Computed values

At the LAK with a full core hole on r²SCAN geometries level, an O atom (neighbours In at 2.05 Å (which has 4 O), In at 2.08 Å (5 O), In at 2.11 Å (5 O)) in In-Ga-Zn oxide (amorphous, 2:3:1 metal atomic ratio) (quenched structure 7, no defects, broadening of 1 eV, energy axis shifted so the ZnO peak matches experiment) (remark: such values missed their lab check; a learned potential made the glass) shows a X-ray absorption onset E_onset at the O K edge (0.25 Mb criterion) of 531.25 eV, a center of mass of the O K-edge XAS spectrum between 528 and 548 eV of 538.29 eV, a photon energy of the 1st of 3 absorption maxima at the oxygen K edge of 532.7 eV, a position of the 2nd of 3 oxygen K-edge absorption peaks of 536.7 eV and an energy of the 3rd of 3 absorption maxima at the oxygen K edge of 538.4 eV.